At the r2SCAN level, the yttrium iridium aluminum germanide Y2IrAl4Ge2 (No. 139) shows a zz component of the Ir electric-field-gradient tensor in its principal axis system of 13.6 ×10²¹ V/m², a (Vxx − Vyy)/Vzz at the Ir site of 0.00, an Ir quadrupolar coupling constant CQ (absolute value) of 269 MHz and a highest NQR transition frequency for Ir of 134 MHz. At the r2SCAN level, RuB2-type osmium diboride shows a zz component of the Os electric-field-gradient tensor in its principal axis system of -9.10 ×10²¹ V/m², a (Vxx − Vyy)/Vzz at the Os site of 0.94, an Os quadrupolar coupling constant CQ (absolute value) of 189 MHz and a highest NQR transition frequency for Os of 108 MHz. At the r2SCAN level, AcIrSbO (P4/nmm) shows a zz component of the Ir electric-field-gradient tensor in its principal axis system of 0.81 ×10²¹ V/m², a (Vxx − Vyy)/Vzz at the Ir site of 0.00, an Ir quadrupolar coupling constant CQ (absolute value) of 15.9 MHz and a highest NQR transition frequency for Ir of 7.96 MHz. According to r2SCAN, intermetallic La2AuGa (No. 38) has a zz component of the Au electric-field-gradient tensor in its principal axis system of 29.9 ×10²¹ V/m², a (Vxx − Vyy)/Vzz at the Au site of 0.05, an Au quadrupolar coupling constant CQ (absolute value) of 395 MHz and a highest NQR transition frequency for Au of 198 MHz. According to r2SCAN+rVV10, Ag2AuPSe4 (No. 82) has a zz component of the Au electric-field-gradient tensor in its principal axis system of -3.93 ×10²¹ V/m², a (Vxx − Vyy)/Vzz at the Au site of 0.00, an Au quadrupolar coupling constant CQ (absolute value) of 52.0 MHz and a highest NQR transition frequency for Au of 26.0 MHz. According to r2SCAN, IrSbTe (No. 198) has a zz component of the Ir electric-field-gradient tensor in its principal axis system of -9.13 ×10²¹ V/m², a (Vxx − Vyy)/Vzz at the Ir site of 0.00, an Ir quadrupolar coupling constant CQ (absolute value) of 180 MHz and a highest NQR transition frequency for Ir of 90.1 MHz. At the r2SCAN level, intermetallic RuIr2 (No. 71) shows a zz component of the Ru electric-field-gradient tensor in its principal axis system of -0.48 ×10²¹ V/m², a (Vxx − Vyy)/Vzz at the Ru site of 0.00, a Ru quadrupolar coupling constant CQ (absolute value) of 5.32 MHz, a highest NQR transition frequency for Ru of 1.59 MHz, a zz component of the Ir electric-field-gradient tensor in its principal axis system of 0.73 ×10²¹ V/m² and a (Vxx − Vyy)/Vzz at the Ir site of 0.28. At the r2SCAN+rVV10 level, the strontium gold nitride Sr8Au2N (No. 12) shows a zz component of the Au electric-field-gradient tensor in its principal axis system of 15.5 ×10²¹ V/m², a (Vxx − Vyy)/Vzz at the Au site of 0.26, an Au quadrupolar coupling constant CQ (absolute value) of 205 MHz and a highest NQR transition frequency for Au of 104 MHz.